Simulation summary

Formula & Space group & Theory & Cu quadrupolar coupling magnitude [MHz] & Highest pure quadrupole resonance frequency of copper [MHz] \\
\hline
C14H18Cu2N2O14 & P-1 & r2SCAN+rVV10 & 89.8 & 51.1 \\